Formula & Symmetry & Method & K$_{0}$ [GPa] \\
\hline
CdBe4Te5 & I-4 & r2SCAN meta-GGA & 54 \\